Computed values

stishovite (SiO2) (space group P42/mnm) by r2SCAN => m* of holes parallel to the (001) plane 1.1 m₀, hole effective mass along [001] 1.8 m₀
triclinic Mn2S4Y (space group P-1) by r2SCAN => hole effective mass at 18° from [011] 4.7 m₀, hole effective mass at 24° from [1$\bar{1}$0] 10 m₀, hole effective mass at 26° from [11$\bar{1}$] 13 m₀
TlCaVO$_{4}$ (space group P2$_{1}$/m) by r²SCAN+rVV10 => hole effective mass at 16° from the c axis 0.95 m₀, valence-band hole effective mass at an angle of 16° to the reciprocal axis a* 1.5 m₀, effective hole mass parallel to b 2.7 m₀
CsYMgSe3 (space group P21/m) by r²SCAN+rVV10 => m$_{h}$ at 3° to [100] 0.74 m₀, effective hole mass parallel to b 1.5 m₀, hole mass 3° off the ab-plane normal 9.4 m₀
trigonal Cl6LiRuTl2 (space group P-3m1) by r²SCAN+rVV10 => m* of holes parallel to the (001) plane 5.1 m₀, hole effective mass along [001] 11 m₀
C$_{17}$H$_{16}$O$_{3}$S (space group P$\bar{1}$) by r²SCAN+rVV10 => a-axis hole effective mass 1.6 m₀, hole effective mass along [001] 32 m₀
GdUH2I4 (space group P-6m2) by r²SCAN+rVV10 => m* of holes parallel to the (001) plane 6.1 m₀
NaTlMgF$_{6}$ (space group P4$_{2}$nm) by r2SCAN => m* of holes parallel to the (001) plane 4.8 m₀, hole effective mass along [001] 43 m₀
CsNbWO$_{6}$ (space group Imma) by r2SCAN => effective hole mass parallel to b 1.4 m₀, hole effective mass along [001] 2.6 m₀, a-axis hole effective mass 4.8 m₀
CaTbCuSe$_{3}$ (space group Cmcm) by r2SCAN => hole effective mass along [001] 0.51 m₀, a-axis hole effective mass 1.1 m₀, effective hole mass parallel to b 2.1 m₀
perovskite calcium manganite (space group Pnma) by r²SCAN+U => effective hole mass parallel to b 5.6 m₀, a-axis hole effective mass 5.8 m₀, hole effective mass along [001] 7.6 m₀
RbSnSeS2 (space group P-1) by r²SCAN+rVV10 => hole effective mass at 3° from [111] 0.83 m₀, hole effective mass at 18° from [01$\bar{1}$] 3.7 m₀, m$_{h}$ at 11° to [100] 6.4 m₀
RbCuZnSe2 (space group Cmme) by r²SCAN+rVV10 => a-axis hole effective mass 0.80 m₀, effective hole mass parallel to b 1.7 m₀, hole effective mass along [001] 4.8 m₀
ErSF (space group P4/nmm) by r2SCAN => m* of holes parallel to the (001) plane 0.46 m₀, hole effective mass along [001] 8.5 m₀
CsKSnF$_{6}$ (space group P312) by r2SCAN => m* of holes parallel to the (001) plane 41 m₀, hole effective mass along [001] 25 m₀
YTa$_{3}$O$_{9}$ (space group P1) by r2SCAN => hole effective mass at 16° from [10$\bar{1}$] 5.8 m₀, hole effective mass at 17° from the normal to the ac plane 7.4 m₀, hole effective mass at 21° from [101] 12 m₀